Calculated properties

Task: estimate the r2SCAN shifted to the HSE06 gap result for Rb$_{2}$Ni$_{2}$PtS$_{4}$ (No. 69).
Answer: long-wavelength refractive index 2.43, electronic dielectric constant 5.93, index of refraction n for 589 nm light 2.72, long-wavelength birefringence 0.177, birefringence (λ = 589 nm) 0.041 and direct-transition absorption onset at α = 1 × 10⁴ cm⁻¹ 2.37 eV

Q: What does r2SCAN+U+rVV10 shifted to the HSE06 gap give for K$_{3}$CrBr$_{6}$ (No. 14)?
A: The long-wavelength refractive index is 1.80, the electronic dielectric constant is 3.24, the index of refraction n for 589 nm light is 1.86, the long-wavelength birefringence is 0.007, the birefringence (λ = 589 nm) is 0.009 and the Abbe number V$_{d}$ is 16.

Q: What does r2SCAN+U shifted to the HSE06 gap give for RaCr(PO$_{4}$)$_{2}$ (No. 12)?
A: The long-wavelength refractive index is 1.99, the electronic dielectric constant is 3.96, the index of refraction n for 589 nm light is 1.99, the long-wavelength birefringence is 0.438, the birefringence (λ = 589 nm) is 0.424 and the direct-transition absorption onset at α = 1 × 10⁴ cm⁻¹ is 1.90 eV.

Task: estimate the r2SCAN shifted to the HSE06 gap result for CoAlCr$_{4}$S$_{8}$ (No. 216).
Answer: long-wavelength refractive index 3.16, electronic dielectric constant 9.97, index of refraction n for 589 nm light 2.97, direct-transition absorption onset at α = 1 × 10⁴ cm⁻¹ 1.36 eV, calculated E$_{onset}$ − E$_{g}$ 0.08 eV and direct-transition absorption onset at α = 10 × 10⁴ cm⁻¹ 1.41 eV

Task: estimate the r2SCAN shifted to the HSE06 gap result for SrZnO$_{2}$ (No. 62).
Answer: long-wavelength refractive index 1.90, electronic dielectric constant 3.60, index of refraction n for 589 nm light 1.94, long-wavelength birefringence 0.040, birefringence (λ = 589 nm) 0.043 and Abbe number V$_{d}$ 31

Q: What does r2SCAN+rVV10 shifted to the HSE06 gap give for CuAlP$_{2}$S$_{6}$ (No. 146)?
A: The long-wavelength refractive index is 2.51, the electronic dielectric constant is 6.29, the index of refraction n for 589 nm light is 2.64, the long-wavelength birefringence is 0.440, the birefringence (λ = 589 nm) is 0.527 and the Abbe number V$_{d}$ is 15.

Task: estimate the r2SCAN shifted to the HSE06 gap result for Ca$_{2}$NbN$_{3}$ (No. 15).
Answer: long-wavelength refractive index 2.44, electronic dielectric constant 5.98, index of refraction n for 589 nm light 2.64, long-wavelength birefringence 0.209, birefringence (λ = 589 nm) 0.336 and direct-transition absorption onset at α = 1 × 10⁴ cm⁻¹ 2.58 eV

Q: What does r2SCAN shifted to the HSE06 gap give for KNaRuO4 (P21/m)?
A: The long-wavelength refractive index is 1.86, the electronic dielectric constant is 3.45, the index of refraction n for 589 nm light is 1.94, the long-wavelength birefringence is 0.099, the birefringence (λ = 589 nm) is 0.109 and the direct-transition absorption onset at α = 1 × 10⁴ cm⁻¹ is 2.68 eV.

Q: What does r2SCAN+U shifted to the HSE06 gap give for BaMnSnF$_{6}$ (No. 143)?
A: The long-wavelength refractive index is 1.67, the electronic dielectric constant is 2.77, the index of refraction n for 589 nm light is 1.69, the long-wavelength birefringence is 0.046, the birefringence (λ = 589 nm) is 0.053 and the Abbe number V$_{d}$ is 39.

Q: What does r2SCAN+rVV10 shifted to the HSE06 gap give for C$_{20}$H$_{19}$Br (No. 7)?
A: The long-wavelength refractive index is 1.85, the electronic dielectric constant is 3.41, the index of refraction n for 589 nm light is 1.91, the long-wavelength birefringence is 0.256, the birefringence (λ = 589 nm) is 0.317 and the Abbe number V$_{d}$ is 16.

Q: What does r2SCAN+rVV10 shifted to the HSE06 gap give for NaCdSb (Pnma)?
A: The long-wavelength refractive index is 3.62, the electronic dielectric constant is 13.1, the index of refraction n for 589 nm light is 4.24, the long-wavelength birefringence is 0.339, the birefringence (λ = 589 nm) is 0.570 and the direct-transition absorption onset at α = 1 × 10⁴ cm⁻¹ is 0.90 eV.

Task: estimate the r2SCAN+rVV10 shifted to the HSE06 gap result for Sr$_{2}$Ca$_{2}$Bi$_{2}$O (No. 139).
Answer: long-wavelength refractive index 2.87, electronic dielectric constant 8.21, index of refraction n for 589 nm light 3.40, long-wavelength birefringence 0.104, birefringence (λ = 589 nm) 0.091 and direct-transition absorption onset at α = 1 × 10⁴ cm⁻¹ 1.47 eV

Task: estimate the r2SCAN shifted to the HSE06 gap result for CsNa2GaF6 (R3).
Answer: long-wavelength refractive index 1.42, electronic dielectric constant 2.01, index of refraction n for 589 nm light 1.43, long-wavelength birefringence 0.003, birefringence (λ = 589 nm) 0.003 and Abbe number V$_{d}$ 92

Task: estimate the r2SCAN+U shifted to the HSE06 gap result for CaAcMo2O8 (I-4).
Answer: long-wavelength refractive index 2.16, electronic dielectric constant 4.68, index of refraction n for 589 nm light 2.16, long-wavelength birefringence 0.044, birefringence (λ = 589 nm) 0.110 and direct-transition absorption onset at α = 1 × 10⁴ cm⁻¹ 1.46 eV

Q: What does r2SCAN+rVV10 shifted to the HSE06 gap give for BaCaBiH (No. 129)?
A: The long-wavelength refractive index is 2.79, the electronic dielectric constant is 7.80, the index of refraction n for 589 nm light is 3.47, the long-wavelength birefringence is 0.132, the birefringence (λ = 589 nm) is 0.681 and the direct-transition absorption onset at α = 1 × 10⁴ cm⁻¹ is 1.62 eV.

Q: What does r2SCAN+rVV10 shifted to the HSE06 gap give for Rb$_{2}$NaDyCl$_{6}$ (No. 225) (remark: 4f levels left out)?
A: The long-wavelength refractive index is 1.65, the electronic dielectric constant is 2.72, the index of refraction n for 589 nm light is 1.67, the Abbe number V$_{d}$ is 43, the direct-transition absorption onset at α = 1 × 10⁴ cm⁻¹ is 6.67 eV and the calculated E$_{onset}$ − E$_{g}$ is 0.17 eV.

Task: estimate the r2SCAN shifted to the HSE06 gap result for Li7PuO6 (R3).
Answer: long-wavelength refractive index 1.82, electronic dielectric constant 3.32, index of refraction n for 589 nm light 1.86, long-wavelength birefringence 0.064, birefringence (λ = 589 nm) 0.071 and Abbe number V$_{d}$ 29

Task: estimate the r2SCAN shifted to the HSE06 gap result for HfTiO$_{4}$ (No. 13).
Answer: long-wavelength refractive index 2.22, electronic dielectric constant 4.95, index of refraction n for 589 nm light 2.28, long-wavelength birefringence 0.121, birefringence (λ = 589 nm) 0.135 and Abbe number V$_{d}$ 33
Experimentally, HfTiO4 (orthorhombic, Pbcn) has a refractive index of 2.2 (film, at 550 nm, annealed, XPS Hf:Ti 0.38:0.62).

Task: estimate the r2SCAN shifted to the HSE06 gap result for Cs$_{3}$CaSn$_{2}$F$_{9}$ (No. 164).
Answer: long-wavelength refractive index 1.70, electronic dielectric constant 2.88, index of refraction n for 589 nm light 1.74, long-wavelength birefringence 0.003, birefringence (λ = 589 nm) 0.004 and Abbe number V$_{d}$ 21

Q: What does r2SCAN shifted to the HSE06 gap give for NaB15 (I212121)?
A: The long-wavelength refractive index is 2.87, the electronic dielectric constant is 8.22, the index of refraction n for 589 nm light is 3.05, the long-wavelength birefringence is 0.216, the birefringence (λ = 589 nm) is 0.302 and the direct-transition absorption onset at α = 1 × 10⁴ cm⁻¹ is 2.88 eV.

Q: What does r2SCAN+U shifted to the HSE06 gap give for CaMnSnO$_{4}$ (No. 74)?
A: The long-wavelength refractive index is 1.87, the electronic dielectric constant is 3.49, the index of refraction n for 589 nm light is 1.91, the long-wavelength birefringence is 0.033, the birefringence (λ = 589 nm) is 0.036 and the direct-transition absorption onset at α = 1 × 10⁴ cm⁻¹ is 4.41 eV.

Q: What does r2SCAN+rVV10 shifted to the HSE06 gap give for Ba$_{8}$As$_{3}$PBr$_{4}$ (No. 166)?
A: The long-wavelength refractive index is 2.36, the electronic dielectric constant is 5.55, the index of refraction n for 589 nm light is 2.72, the long-wavelength birefringence is 0.024, the birefringence (λ = 589 nm) is 0.029 and the direct-transition absorption onset at α = 1 × 10⁴ cm⁻¹ is 1.80 eV.

Q: What does r2SCAN shifted to the HSE06 gap+SOC give for CaAgBiTe3 (P21/m)?
A: The long-wavelength refractive index is 3.89, the electronic dielectric constant is 15.1, the index of refraction n for 589 nm light is 4.11, the long-wavelength birefringence is 0.280, the birefringence (λ = 589 nm) is 0.653 and the direct-transition absorption onset at α = 1 × 10⁴ cm⁻¹ is 0.87 eV.

Task: estimate the r2SCAN+rVV10 shifted to the HSE06 gap result for C6H10ClNO (C2/c).
Answer: long-wavelength refractive index 1.62, electronic dielectric constant 2.63, index of refraction n for 589 nm light 1.64, long-wavelength birefringence 0.078, birefringence (λ = 589 nm) 0.083 and Abbe number V$_{d}$ 54